| crystal | symmetry | system | method | remark | result |
|---|---|---|---|---|---|
| Tl₂MnSnTe₄ | I-42m | (100)-oriented surface, 8.4 Å thin film | DFT (r2SCAN) | not the ground state | net magnetic moment 0.62 μB per atom |
| Al₅N₄As | Cm | neutral vacant aluminum site (next to 4 N), 30-atom supercell, referenced to the pure elements | SevenNet-0 (machine-learned potential) | - | formation energy 4.38 eV |
| Sc₂BiSbTe₆ | Pm | - | HSE06+D3 | - | calculated band gap 1.06 eV |
| Ti3TaAl2N2 | P3m1 | - | hybrid DFT (HSE06) | - | density of states within about 0.4 eV of the Fermi level 0.326 states/eV per atom |